## Mo2Ta [I4/mmm, no. 139]
r2SCAN, for the best-conducting or the mean polarisation results
remark: above a zero of ε1 at 1.97 eV that is too damped to count
lowest plasmon energy (best-conducting or mean polarization): 10.89 eV